LuNi0.5Mn0.5O3 (space group Pnma), random alloy
functional: r2SCAN+U
volume: 11 Å³ per atom

AgVP2S6 (space group P2/c, No. 13), point defect Va_Ag[0], silver chemical potential at its upper limit
functional: r2SCAN+rVV10
defect formation energy: 1.1 eV

Cu2ZnSiTe3S (space group Cm), (010) surface, ending in Te over Cu, from the bulk band edges
functional: r²SCAN
electron affinity χ: 4.4 eV

Pb2HgO2I2 (space group C2/m, No. 12)
functional: HSE
calculated monolayer band gap: 3.24 eV

monoclinic yttrium oxide, point defect S_O, 2a site at (0, 0, 0)
functional: HSE
remark: further charges may be stable
transition level ε(4+/0) measured from the VBM: 1.03 eV
transition level ε(4+/0) measured down from the CBM: 4.57 eV
transition level ε(0/-) measured from the VBM: 5.39 eV
transition level ε(0/-) measured down from the CBM: 0.22 eV
transition level ε(-/2-) measured from the VBM: 5.46 eV
transition level ε(-/2-) measured down from the CBM: 0.14 eV

MgBeSe2 (space group I-42d, No. 122), (101) slab, outermost layer half a layer of Se, subsurface Mg
functional: r²SCAN
scalar surface stress ½ Tr f (positive if tensile): 0.4 N/m

β-silver bismuth selenide, (10-14) slab, outermost layer AgBiSe2, subsurface AgBiSe2
functional: r²SCAN
scalar surface stress ½ Tr f (positive if tensile): 0.5 N/m

Bi6Ti3TeO18 (space group P1, No. 1), point defect N_O, 1a site at (0.39, 0.36, 0.41)
functional: HSE
transition level ε(+/0) measured from the VBM: 1.21 eV
transition level ε(+/0) measured down from the CBM: 2.54 eV
transition level ε(0/-) measured from the VBM: 1.48 eV
transition level ε(0/-) measured down from the CBM: 2.27 eV

Cu2GaAlO4 (space group P-3m1, No. 164), point defect Ga_Cu
functional: r2SCAN with HSE06 band edges
remark: further charges may be stable
ZPL energy for electron capture by the +1 charge state: 1.52 eV
relaxation energy for electron capture in charge state +1: 0.37 eV
mean energy of the phonons coupled to electron capture by a center of charge +1: 74 meV
lower-bound Huang-Rhys factor for capture of an electron by the defect with charge +1: 4.9
classical ΔEb for nonradiative electron capture at charge +1: 0.91 eV
peak photon energy emitted if electron capture by the +1 charge state is radiative: 1.15 eV

monoclinic zirconia, Hf_Zr–Vac_Zr complex
functional: PBE0
remark: the host may rearrange around Hf_Zr–v_Zr(-1); Hf_Zr–v_Zr can rearrange into a lower defect
transition level ε(-/4-) measured from the VBM: 2.39 eV

LaSe2 (space group P4/nmm), (001) surface, ending in Se over La
functional: r2SCAN+rVV10
scalar surface stress ½ Tr f (positive if tensile): 2.1 N/m

SbS2 (space group C2/m, No. 12), (001) slab, outermost layer S, subsurface Sb, from the bulk band edges
functional: r2SCAN+rVV10
E_vac − E_VBM: 5.2 eV